Calculated properties

We ran RPBE//rev-vdW-DF2 on *W(C2H5)F3 → *W(C2H5)F2 + *F over W(110) (remark: this method puts whole depositions too far uphill) and found that its reaction energy with each species adsorbed separately is -0.20 eV.
When the reaction [C4H10O3Si]H* + MoO2Cl2 → [C4H10O3Si]MoO2Cl* + HCl at a full inhibitor layer of butyltrihydroxysilane (bound by Si(nBu)(OH)3 + OH* → SiC4H11O3* + H2O; 3.6 per nm²) on a-Al2O3 with a surface OH coverage of 7.2 per nm² (1.11 nm² supercell) is calculated with r2SCAN+rVV10 (remark: not checked against measurements; one patch of a glass that a learned potential made; the slab has a lower form), the reaction energy from the separated reactants to the separated products is -0.24 eV.
When the reaction Si-O + H2O → Si-OH + H-O of one molecule with one Si-O bond in amorphous organosilicate dielectric (SiCOH) with a CH2 bridge fraction of 0.25 (model composition Si32C16O48H32) (one bond selected for low ETS, r = 1.63 Å, θ(Si–O–Si) = 138°, nearest neighbors of attacked Si: 3 O and 1 C, of leaving O: 2 Si) is calculated with rev-vdW-DF2 on r2SCAN+rVV10 geometries (remark: the same calculation in r2SCAN+rVV10 missed its lab check on reaction energies; the glass is a bond-switching model), the ΔE_rxn (vs. free molecule + empty glass, negative = favourable) is -0.15 eV.
When the reaction CH3CH2I* → CH2CH2I* + H* on Mo(110) precovered with 2.7 CH2CHCH2 per nm² (1.12 nm² cell) is calculated with r2SCAN+rVV10//rev-vdW-DF2 (remark: not checked against measurements), the reaction energy with each species adsorbed separately is -0.03 eV.